DFT results

## β-Y$_2$Si$_2$O$_7$ (C2/m), uniaxially strained by +1% along [001]
GGA-PBE results
first-shell Si bond distance (max.): 1.650 Å
mean transverse normal strain: -0.321 %